Al4 Br1 Cl1 I2 Te4 (P1) / r2SCAN+rVV10 (remark: doubtful: it includes the strain energy of another functional's geometry) / ΔH_mix relative to Al2Te2ClI (Cm) and Al2Te2BrI (Cm): 0.364 meV/atom